Calculated properties

crystal  case  functional  remark  NQCC C_Q for Ga-71 [MHz]
a-InGaZnO₄  Ga atom (bonded to 4 O; 3.04 Å from the defect) at interstitial H (charge +1; as a hydroxyl; nearest metals Ga at 2.5 Å, Zn at 2.5 Å, Zn at 2.5 Å, Zn at 2.6 Å and Ga at 3.0 Å)  HSE06 on r²SCAN geometries  such values missed their lab check; a learned potential made the glass  21.2